formula  system  functional  remark  result
exchange reaction AlH(C₂H₅)₂(g) + SiH₄(g) → AlH₂(C₂H₅)(g) + SiH₃CH₂CH₃(g)  -  ωB97M-V//ωB97X-D3(BJ)  not checked against measurements  298 K activation enthalpy for the singlet channel measured from the separated-reactant asymptote 85.1 kJ mol⁻¹
protolytic elimination of CH₄ from Sn(CH₃)₃(OH) + H₂O to form Sn(CH₃)₂(OH)₂ in the gas phase  -  ωB97M-V//ωB97X-D3(BJ)  this method missed its lab check on activation energies  298 K activation enthalpy for the singlet channel measured from the separated-reactant asymptote 123.1 kJ mol⁻¹
vapor-phase abstraction reaction of Al(C₂H₅)₃ with hydrogen atoms producing Al(CH₃CH)(C₂H₅)₂ and H₂  -  PBE0-D3(BJ)//ωB97X-D3(BJ)  the same calculation in ωB97M-V missed its lab check on activation energies  doublet TS enthalpy relative to isolated reactants (T = 298 K) 3.1 kJ mol⁻¹
the gas-phase abstraction Rh(C2H4)2(acac) + Cl → Rh(CH3C(O)CHC(CH2)O)(C2H4)2 + HCl  acac: acetylacetonate  r²SCAN-D4//ωB97X-D3(BJ)  the same calculation in ωB97M-V missed its lab check on activation energies; the saddle lies below the separated products; a lower saddle may exist  doublet TS enthalpy relative to isolated reactants (T = 298 K) -56.8 kJ mol⁻¹
gas-phase oxidative addition Ir(hfac)(CO)₂ + SiH₂Cl₂ → Ir(SiH₂Cl)(hfac)Cl(CO)₂, hfac = 1,1,1,5,5,5-hexafluoropentane-2,4-dionate  hfac: hexafluoroacetylacetonate  PBE0-D3(BJ)//ωB97X-D3(BJ)  the same calculation in ωB97M-V missed its lab check on activation energies  298 K activation enthalpy for the singlet channel measured from the separated-reactant asymptote 81.5 kJ mol⁻¹
gas-phase protolysis MoCp2Cl2 + CH3OH → Mo(CH3O)CpCl2 + CpH  -  PBE0-D3(BJ)//ωB97X-D3(BJ)  the same calculation in ωB97M-V missed its lab check on activation energies  Δ‡H at 298 K (triplet PES, referenced to separated reactants) 86.2 kJ mol⁻¹
protolysis VOCl₃ + (CH₃)₂NNH₂ → VO(CH₃N(CH₃)NH)Cl₂ + HCl (gas phase)  -  r²SCAN-D4//ωB97X-D3(BJ)  the same calculation in ωB97M-V missed its lab check on activation energies  298 K activation enthalpy for the singlet channel measured from the separated-reactant asymptote -20.7 kJ mol⁻¹
protonolysis reaction TaBr₅ + (CH₃)₂NNH₂ → Ta(CH₃N(CH₃)NH)Br₄ + HBr in the gas phase  -  PW6B95-D3(BJ)//ωB97X-D3(BJ)  the same calculation in ωB97M-V missed its lab check on activation energies  298 K activation enthalpy for the singlet channel measured from the separated-reactant asymptote -8.7 kJ mol⁻¹
protolytic elimination of HF from WOF₄ + PH₃ to form WO(PH₂)F₃ in the gas phase  -  ωB97M-V//ωB97X-D3(BJ)  this method missed its lab check on activation energies  298 K activation enthalpy for the singlet channel measured from the separated-reactant asymptote 114.9 kJ mol⁻¹
the gas-phase oxidative addition Mo(EtCp)2 + H2O → MoH(EtCp)2(OH)  -  PBE0-D3(BJ)//ωB97X-D3(BJ)  the same calculation in ωB97M-V missed its lab check on activation energies  298 K activation enthalpy for the singlet channel measured from the separated-reactant asymptote 51.9 kJ mol⁻¹
protolytic elimination of HBr from TaBr₅ + CH₃CH₂OH to form Ta(CH₃CH₂O)Br₄ in the gas phase  -  ωB97M-V//ωB97X-D3(BJ)  this method missed its lab check on activation energies  298 K activation enthalpy for the singlet channel measured from the separated-reactant asymptote -16.3 kJ mol⁻¹
gas-phase protonolysis Ti(CH₃CH(CH₃)O)4 + HI → Ti(CH₃CH(CH₃)O)3I + CH₃CH(CH₃)OH  -  r²SCAN-D4//ωB97X-D3(BJ)  the same calculation in ωB97M-V missed its lab check on activation energies; the saddle lies below the separated products  298 K activation enthalpy for the singlet channel measured from the separated-reactant asymptote -37.1 kJ mol⁻¹
gas-phase conversion of Ga(CH₃)₃ to Ga(SiCl₃)(CH₃)₂ via silylation by Si₂Cl₆ with release of SiCl₃CH₃  -  r²SCAN-D4//ωB97X-D3(BJ)  not checked against measurements  298 K activation enthalpy for the singlet channel measured from the separated-reactant asymptote 101.5 kJ mol⁻¹
vapor-phase conversion of BBr₃ and GeH₃ into BBr₂ and GeH₃Br by an abstraction mechanism  -  PW6B95-D3(BJ)//ωB97X-D3(BJ)  the same calculation in ωB97M-V missed its lab check on activation energies; the saddle lies below the separated products  doublet TS enthalpy relative to isolated reactants (T = 298 K) 54.8 kJ mol⁻¹
protolytic elimination of HCl from RuCl₄ + HCOOH to form Ru(HCOO)Cl₃ in the gas phase  -  r²SCAN-D4//ωB97X-D3(BJ)  the same calculation in ωB97M-V missed its lab check on activation energies; the saddle lies below the separated products; a ground state's spin is unsure  Δ‡H at 298 K (triplet PES, referenced to separated reactants) -0.3 kJ mol⁻¹
the gas-phase oxidative addition Ir(hfac)(CO)2 + H2O → IrH(hfac)(OH)(CO)2  hfac: hexafluoroacetylacetonate  PBE0-D3(BJ)//ωB97X-D3(BJ)  the same calculation in ωB97M-V missed its lab check on activation energies  298 K activation enthalpy for the singlet channel measured from the separated-reactant asymptote 154.4 kJ mol⁻¹
gas-phase protolysis Mo(CH2CHCH2)Cp(CO)2 + (CH3)2NNH2 → Mo(CH3N(CH3)NH)Cp(CO)2 + CH3CHCH2  -  r²SCAN-D4//ωB97X-D3(BJ)  the same calculation in ωB97M-V missed its lab check on activation energies  298 K activation enthalpy for the singlet channel measured from the separated-reactant asymptote 90.1 kJ mol⁻¹
the gas-phase protolysis Nb(CH3)3Cl2 + N2H4 → Nb(NH2NH)(CH3)3Cl + HCl  -  r²SCAN-D4//ωB97X-D3(BJ)  the same calculation in ωB97M-V missed its lab check on activation energies; a lower saddle may exist; a far lower saddle may exist  298 K activation enthalpy for the singlet channel measured from the separated-reactant asymptote 17.1 kJ mol⁻¹
exchange reaction WOF₄(g) + SiH₂Cl₂(g) → WH(O)F₃(g) + SiHCl₂F(g)  -  ωB97M-V//ωB97X-D3(BJ) (ωB97X-V for some structures)  not checked against measurements  298 K activation enthalpy for the singlet channel measured from the separated-reactant asymptote 71.5 kJ mol⁻¹
the gas-phase reaction CoCp2 + Si(OCH3)(OSiH3)3 → Co(CH3O)Cp + Si(OSiH3)3(cyclo[CHCHCHCHCH])  second reactant: a molecular model of a methoxy group; surface modeled: silica  PW6B95-D3(BJ)//ωB97X-D3(BJ)  not checked against measurements; the saddle lies below the separated products; another of the model's groups binds in the highest saddle, which may lie too low  enthalpy change from separated reactants to the quartet-path TS at 298 K 114.2 kJ mol⁻¹
protolytic elimination of CH₃OH from Ta(CH₃O)₅ + HI to form Ta(CH₃O)₄I in the gas phase  -  ωB97M-V//ωB97X-D3(BJ)  this method missed its lab check on activation energies; a lower saddle may exist  298 K activation enthalpy for the singlet channel measured from the separated-reactant asymptote -17.1 kJ mol⁻¹
gas-phase abstraction Nb((CH3)3CN)(N(CH3)2)3 + CH3 → Nb(CH3C(CH2)(CH3)N)(N(CH3)2)3 + CH4  -  PBE0-D3(BJ)//ωB97X-D3(BJ)  the same calculation in ωB97M-V missed its lab check on activation energies  doublet TS enthalpy relative to isolated reactants (T = 298 K) 38.9 kJ mol⁻¹
gas-phase oxidative addition of N₂H₄ to Pt(CH₃)₂(CO) to form Pt(CH₃)₂(NH₂)₂(CO)  -  r²SCAN-D4//ωB97X-D3(BJ)  the same calculation in ωB97M-V missed its lab check on activation energies; spin-contaminated  298 K activation enthalpy for the singlet channel measured from the separated-reactant asymptote 96.5 kJ mol⁻¹
vapor-phase abstraction reaction of SiH(CH₃)₃ with chlorine atoms producing Si(CH₃)₃ and HCl  -  CCSD(T)//ωB97X-D3(BJ)  the same calculation in ωB97M-V missed its lab check on activation energies; the saddle lies below the separated products  doublet TS enthalpy relative to isolated reactants (T = 298 K) -50.0 kJ mol⁻¹
gas-phase reaction MoCp2 + Si(OH)(OSiH3)3 → MoH(OSi(OSiH3)3)Cp2  second reactant: a molecular model of a lone silanol; surface modeled: silica  ωB97M-V//ωB97X-D3(BJ)  not checked against measurements  Δ‡H at 298 K (triplet PES, referenced to separated reactants) 71.9 kJ mol⁻¹
gas-phase silylation NbH3Cp2 + SiH4 → NbH2(SiH3)Cp2 + H2  -  PW6B95-D3(BJ)//ωB97X-D3(BJ)  not checked against measurements; a lower saddle may exist  298 K activation enthalpy for the singlet channel measured from the separated-reactant asymptote 192.8 kJ mol⁻¹
gas-phase conversion of GeH₄ to GeH₃SiCl₃ via silylation by Si₂Cl₆ with release of SiHCl₃  -  ωB97M-V//ωB97X-D3(BJ)  not checked against measurements  298 K activation enthalpy for the singlet channel measured from the separated-reactant asymptote 268.8 kJ mol⁻¹
protonolysis reaction Al(CH₃)₂Cl + (CH₃)₂NNH₂ → Al(CH₃N(CH₃)NH)(CH₃)Cl + CH₄ in the gas phase  -  PW6B95-D3(BJ)//ωB97X-D3(BJ)  the same calculation in ωB97M-V missed its lab check on activation energies  298 K activation enthalpy for the singlet channel measured from the separated-reactant asymptote 10.0 kJ mol⁻¹
exchange reaction SiHF₃(g) + SiH₄(g) → SiH₂F₂(g) + SiH₃F(g)  -  r²SCAN-D4//ωB97X-D3(BJ)  not checked against measurements  298 K activation enthalpy for the singlet channel measured from the separated-reactant asymptote 167.5 kJ mol⁻¹
protolytic elimination of CH₄ from B(CH₃)₂(OH) + H₂O to form B(CH₃)(OH)₂ in the gas phase  -  CCSD(T)//ωB97X-D3(BJ)  the same calculation in ωB97M-V missed its lab check on activation energies  298 K activation enthalpy for the singlet channel measured from the separated-reactant asymptote 128.1 kJ mol⁻¹
Ir(EtCp)(CO)2 + NH₂ → Ir(cyclo[C(CHCH₃)CHCHCHCH])(CO)₂ + NH₃ (gas-phase abstraction)  -  ωB97M-V//ωB97X-D3(BJ)  this method missed its lab check on activation energies  doublet TS enthalpy relative to isolated reactants (T = 298 K) 19.7 kJ mol⁻¹